Calculated properties

bare W(110) vs. amorphous Si3N4 (4.3 nm⁻² NH2, 4.3 nm⁻² NH), initial uptake of HfCl4 after the inhibitor butyltrihydroxysilane (100 Pa; a full layer wherever it stays), precursor at 10 Pa by transition-state theory on optB88-vdW//r2SCAN+rVV10 (no better than guessing on published processes) (remark: r2SCAN+rVV10 missed its lab check on sticking probabilities; first steps on ideal surfaces, not a film's selectivity; one patch of a glass that a learned potential made; the limits are for a further step that takes 1 s or no time; the slab has a lower form; this approach missed its lab check on selectivity; uptake on Si3N4 is rough; uptake on W(110) is rough) → lower limit of log10 of the uptake rate on W(110) over that on Si3N4 (150 °C) -41.1, lower limit of log10 of the uptake rate on W(110) over that on Si3N4 (250 °C) -33.7, lower limit of log10 of the uptake rate on W(110) over that on Si3N4 (350 °C) -28.2, upper limit of log10 of the uptake rate on W(110) over that on Si3N4 (150 °C) -20.7, upper limit of log10 of the uptake rate on W(110) over that on Si3N4 (250 °C) -17.2, upper limit of log10 of the uptake rate on W(110) over that on Si3N4 (350 °C) -14.4